When an O atom (neighbours Ga at 1.81 Å (which has 4 O), Ga at 1.86 Å (3 O), In at 2.14 Å (6 O); 3.06 Å from the defect) at an O vacancy (charge 0; the missing O was bonded to 1 Ga and 2 Zn; nearest metals Ga at 1.4 Å, Zn at 1.8 Å, Ga at 2.9 Å, Zn at 3.1 Å and Ga at 3.8 Å) in amorphous InGaZnO<sub>4</sub> with a low mass density of 5.53 g cm⁻³ (1 eV broadening, energy scale calibrated to ZnO's measured peak) is calculated with r2SCAN with half a core hole (remark: not checked against measurements; a learned potential made the glass), the O K-edge σ<sub>abs</sub> at peak 1 of 4 is 0.59 Mb, the oxygen K-edge photoabsorption cross section at peak 2 of 4 is 0.81 Mb, the photoabsorption cross-section σ at the 3rd of 4 O K-edge peaks is 1.22 Mb and the absolute height of the 4th of 4 oxygen K-edge XAS peaks is 0.47 Mb.

When an O atom (neighbours Zn at 2.04 Å (which has 4 O), In at 2.11 Å (5 O), In at 2.18 Å (6 O)) in amorphous In-Zn oxide (In:Zn = 2:1) (defect-free, quenched sample 4, 1 eV broadening, energy scale calibrated to ZnO's measured peak) is calculated with LAK with a full core hole on r2SCAN geometries (remark: not checked against measurements; a learned potential made the glass), the O K-edge σ<sub>abs</sub> at peak 1 of 4 is 0.95 Mb, the oxygen K-edge photoabsorption cross section at peak 2 of 4 is 0.63 Mb, the photoabsorption cross-section σ at the 3rd of 4 O K-edge peaks is 0.65 Mb and the absolute height of the 4th of 4 oxygen K-edge XAS peaks is 0.40 Mb.